Calculated properties

A vacancy on the nitrogen sublattice in MgCN2 (magnesium carbodiimide) (space group R-3m, no. 166) was studied in r2SCAN with HSE06 band edges (remark: further charges may be stable), where its zero-phonon line (ZPL) for hole capture at q = 0 equals 3.96 eV, its Franck-Condon shift dFC for capture of a hole by a center of charge 0 equals 1.35 eV, its mean phonon energy ħω for hole capture at q = 0 equals 105 meV, its lower-bound estimate of the Huang–Rhys parameter S for hole trapping in charge state 0 equals 12.9, its classical barrier for nonradiative hole capture in charge state 0 equals 1.26 eV and its emission maximum assuming radiative hole capture by a center of charge 0 equals 2.61 eV.
Within HSE06, N_i diffusion in rutile tin(IV) oxide (3+ charge state) (remark: this method missed its lab check) is found to have a migration energy barrier in the [0 0 1] direction of 0.64 eV.
Within r2SCAN+rVV10, the (001) surface of Bi2Te3 (space group C2/m) (ending in 2 Te over Bi) is found to have a half the trace of the surface stress tensor (tensile positive) of 0.2 N/m.
Within r2SCAN, a (10-11)-oriented surface of Pt3Ru2 (space group R-3m, no. 166) (Pt-terminated, with Ru, Pt and Ru beneath) is found to have a specific surface energy of 2.4 J m-2.
The (10-11) surface of RbLuS2 (space group R-3m) (ending in half a plane of Rb over S) was studied in r2SCAN+rVV10, where its half the trace of the surface stress tensor (tensile positive) equals 0.5 N/m.
Ba2IrSi (space group R3m, no. 160) was studied in r2SCAN+rVV10, where its layer strain upon isolation from the bulk equals 1.2 %, its repeat distance per layer in the bulk equals 9.00 angstrom and its shortest interlayer contact equals 5.09 angstrom.
Within HSE06, the complex formed by a vacancy on the oxygen sublattice and the hydrogen interstitial in α-quartz silicon(IV) oxide (remark: v_O–H_i(+3) is lower with its parts further apart; v_O–H_i(+3) may not be converged) is found to have a net magnetic moment of the defect with charge +3 of 0 Bohr magnetons.
Within r2SCAN+U, a (10-10)-oriented surface of F6NiSrZn (space group P-31c, no. 163) (terminated by Zn (out of ZnNi), with a half layer of F, a half layer of F, Ni (out of ZnNi) and Sr2F4 beneath) is found to have an energy of occupied surface states above the valence band maximum of 0.49 eV, an unoccupied surface-state position below the conduction band edge of 0.26 eV and a half the trace of the surface stress tensor (tensile positive) of 0.0 N/m.
A (101)-oriented surface of CuPS3 (space group P42/mnm, no. 136) (S-terminated, with Cu beneath, from the bulk band edges) was studied in HSE06, where its VBM depth below vacuum equals 6.0 eV.
Within HSE06, the complex formed by carbon replacing nitrogen and a vacancy on the nitrogen sublattice in AlN (aluminium nitride) (remark: C_N(+5) may not be converged) is found to have a binding energy of the complex (positive = bound) for p-type limit, EF = Ev of -1.22 eV.
Within r2SCAN+rVV10, Ca2In2S5 (space group P-3m1, no. 164) is found to have an E_exf per unit area of 16.7 meV Å⁻², an energy of exfoliation of 26 meV atom⁻¹, a monolayer ionization energy of 5.89 eV, a χ (monolayer) of 4.54 eV and a single-layer thickness (outermost atoms, center to center) of 13.18 angstrom.
Within r2SCAN, a (102)-oriented surface of chalcopyrite zinc silicon nitride (N-terminated, with Zn2Si2N2 beneath) is found to have a N surface-atom displacement along the outward normal, referenced to the slab center of 0.07 angstrom.
Within HSE06, the complex formed by beryllium replacing gallium and silicon replacing gallium in monoclinic gallia is found to have a net magnetic moment of the defect with charge +1 of 1 Bohr magnetons and a net magnetic moment of the defect with charge 0 of 0 Bohr magnetons.
Within r2SCAN with HSE06 band edges, a vacancy on the arsenic sublattice in GaAs (gallium monoarsenide) is found to have a number of unpaired spins in charge state +1 of 0.00, a number of unpaired spins in charge state 0 of 1, a number of unpaired spins in charge state -1 of 0.00 and a number of unpaired spins in charge state -3 of 0.00.
Within r2SCAN with HSE06 band edges, a vacancy on the nitrogen sublattice in zincblende gallium mononitride (space group F-43m, no. 216) (under the most favorable growth conditions for the defect) is found to have a formation energy for EF in the middle of the band gap of 1.49 eV.
Within HSE06, the complex formed by indium replacing tin and a vacancy on the tin sublattice in tetragonal tin(II) oxide is found to have a net magnetic moment of the defect with charge -1 of 0 Bohr magnetons and a net magnetic moment of the defect with charge -3 of 0 Bohr magnetons.